Computed values

* VNbW2O10 (space group P4mm), neutral O vacancy (next to 1 Nb and 1 W), 28-atom cell: HISS calculated energy gap between occupied and unoccupied states 1.165 eV, total magnetic moment per cell 2 Bohr magnetons, largest atomic spin magnetic moment 0.778 Bohr magnetons
* dittmarite-type KH<sub>2</sub>CoPO<sub>5</sub>, neutral phosphorus antisite on the cobalt site, supercell of 40 atoms: r2SCANh calculated energy gap between occupied and unoccupied states 0.688 eV, total magnetic moment per cell 8 Bohr magnetons, largest atomic spin magnetic moment 2.593 Bohr magnetons
* CdZn<sub>5</sub>O<sub>6</sub> (space group Cm), oxygen-site nitrogen (site 5 of 6), 16.7% N-doped: GGA-PBEsol calculated energy gap between occupied and unoccupied states 0.000 eV
* SrRu<sub>2</sub>O<sub>6</sub> (space group P-31m): DFT-LDA calculated energy gap between occupied and unoccupied states 0.000 eV
* Ge<sub>7</sub>Si<sub>7</sub>C<sub>2</sub> (space group P1), carbon-site nitrogen (next to 4 Si), substituted fraction x = 1/4: HSE calculated energy gap between occupied and unoccupied states 0.000 eV
* LaAgO (space group P4/nmm): HSEsol calculated energy gap between occupied and unoccupied states 0.000 eV
* SnGe (space group P-6m2): HSE calculated energy gap between occupied and unoccupied states 0.017 eV
* Ba<sub>2</sub>V<sub>3</sub>O<sub>9</sub> (space group P2<sub>1</sub>), oxygen-site chlorine (site 9 of 9), substituted fraction x = 1/18: HSE calculated energy gap between occupied and unoccupied states 2.776 eV, total magnetic moment per cell 3 Bohr magnetons, largest atomic spin magnetic moment 1.610 Bohr magnetons
* Ga<sub>6</sub>NP<sub>2</sub>As<sub>3</sub> (space group Pm), gallium-site indium (site 6 of 6), substituted fraction x = 1/12: GGA-PBEsol calculated energy gap between occupied and unoccupied states 0.000 eV
* UCdO<sub>4</sub> (space group Cmmm), neutral oxygen vacancy (3-fold site), supercell of 24 atoms: HSE calculated energy gap between occupied and unoccupied states 1.418 eV, total magnetic moment per cell 2 Bohr magnetons, largest atomic spin magnetic moment 0.821 Bohr magnetons
* MgZn<sub>5</sub>Te<sub>6</sub> (space group P3m1), tellurium-site antimony (site 5 of 6), substituted fraction x = 1/18: HSE calculated energy gap between occupied and unoccupied states 0.000 eV
* Mg<sub>2</sub>Pb<sub>3</sub>S<sub>5</sub> (space group C2/m), lead-site bismuth (site 1 of 2), substituted fraction x = 1/12: PBEsol+D3(BJ) calculated energy gap between occupied and unoccupied states 0.000 eV
* In<sub>3</sub>AlP<sub>2</sub>Sb<sub>2</sub> (space group Pm), phosphorus-site selenium (next to 1 Al and 3 In), substituted fraction x = 1/8: DFT-LDA calculated energy gap between occupied and unoccupied states 0.000 eV
* 2H-SnS2 (space group P-3m1), Au substituting for Sn, 1 in 9: OFR2 calculated energy gap between occupied and unoccupied states 0.000 eV
* Ga<sub>6</sub>N<sub>2</sub>P<sub>3</sub>As (space group P3m1), neutral arsenic vacancy, supercell of 48 atoms: vdW-DF3-opt2 calculated energy gap between occupied and unoccupied states 0.000 eV
* O<sub>2</sub>I (space group P2<sub>1</sub>/c), neutral iodine vacancy (4-fold site), supercell of 24 atoms: HSE06+D3(BJ) calculated energy gap between occupied and unoccupied states 1.778 eV, total magnetic moment per cell 1 Bohr magnetons, largest atomic spin magnetic moment 0.262 Bohr magnetons
* MgSnP<sub>2</sub>O<sub>8</sub> (space group C2/m), phosphorus-site silicon, substituted fraction x = 1/6: HSE12s calculated energy gap between occupied and unoccupied states 2.997 eV, total magnetic moment per cell 1 Bohr magnetons, largest atomic spin magnetic moment 0.740 Bohr magnetons
* CuHg2AlS4 (space group I-4), In substituting for Hg (site 2 of 2), 1 in 10: GGA-PBEsol calculated energy gap between occupied and unoccupied states 0.000 eV
* Ga2Al4P3Sb3 (space group Pm), neutral Cu interstitial, 48-atom cell: GGA-PBEsol calculated energy gap between occupied and unoccupied states 0.000 eV
* HfFe<sub>2</sub>Ge (space group Fm-3m): DFT-LDA calculated energy gap between occupied and unoccupied states 0.000 eV
* CoPtF<sub>6</sub> (space group P-31c): DFT-LDA calculated energy gap between occupied and unoccupied states 0.000 eV
* InGa<sub>3</sub>AsSb<sub>3</sub> (space group Pmm2), neutral antimony vacancy (site 2 of 3), supercell of 32 atoms: HSE calculated energy gap between occupied and unoccupied states 0.000 eV
* In4P2AsSb (space group P-4m2), Si substituting for Sb, 1 in 4: HSE calculated energy gap between occupied and unoccupied states 0.000 eV
* molybdite (MoO<sub>3</sub>), oxygen-site germanium (site 1 of 3), 4.17% Ge-doped: DD-r2SCANH (remark: doubtful: the moment doesn't fit the electron count, so bands are partly filled on this k-mesh) calculated energy gap between occupied and unoccupied states 0.000 eV, total magnetic moment per cell 1.5 Bohr magnetons, largest atomic spin magnetic moment 0.409 Bohr magnetons
* chalcopyrite AgAlS2 (space group I-42d), Mo substituting for Al, 1 in 10: BLYP calculated energy gap between occupied and unoccupied states 0.307 eV
* Ba3MnNb2O9 (space group P-3m1), neutral Nb vacancy, 30-atom cell: HSE calculated energy gap between occupied and unoccupied states 1.543 eV, total magnetic moment per cell 5 Bohr magnetons, largest atomic spin magnetic moment 2.972 Bohr magnetons
* monoclinic InVO<sub>4</sub> (space group C2/m), indium-site titanium (site 2 of 2), substituted fraction x = 1/4: r2SCAN+D3(BJ) calculated energy gap between occupied and unoccupied states 0.172 eV
* Cu2ZnGeTe4 (space group I-42m), Sn substituting for Zn, 1 in 4: r²SCAN calculated energy gap between occupied and unoccupied states 0.000 eV
* In<sub>2</sub>Ga<sub>5</sub>P<sub>2</sub>As<sub>5</sub> (space group Imm2), neutral arsenic vacancy (site 3 of 5), supercell of 28 atoms: GGA-PBEsol calculated energy gap between occupied and unoccupied states 0.000 eV
* In<sub>5</sub>AlAs<sub>3</sub>Sb<sub>3</sub> (space group P3m1): HSEsol calculated energy gap between occupied and unoccupied states 0.000 eV
* TiMo<sub>2</sub>Se<sub>2</sub>Te<sub>4</sub> (space group P3m1), tellurium-site antimony (site 2 of 4), substituted fraction x = 1/16: HSE (remark: doubtful: a hybrid seldom loses a moment, so this one has probably kept a false state from its start) calculated energy gap between occupied and unoccupied states 0.000 eV, total magnetic moment per cell 0.000 Bohr magnetons, largest atomic spin magnetic moment 0.002 Bohr magnetons
* MgZn<sub>4</sub>O<sub>5</sub> (space group R3m), oxygen-site nitrogen (site 4 of 5), 6.67% N-doped: DD-RSH-CAM calculated energy gap between occupied and unoccupied states 2.859 eV